DFT results

Task: estimate the PBEsol result for BaYAgSe3 (Cmcm) (remark: without LO-TO splitting).
Answer: ω_max(Γ) 193 cm-1

Q: What does HSE06 give for ZrNbMo2Ge2 (P4mm, tetragonal) (remark: without LO-TO splitting)?
A: The ω_max(Γ) is 276 cm-1.

Q: What does r2SCAN give for Mg3CdO4 (Pmmm, orthorhombic) (uniaxially strained by -0.75% along [100]) (remark: without LO-TO splitting)?
A: The ω_max(Γ) is 595 cm-1.

Q: What does r2SCAN give for Cs2Fe4Se3S (Amm2) (remark: without LO-TO splitting)?
A: The ω_max(Γ) is 382 cm-1.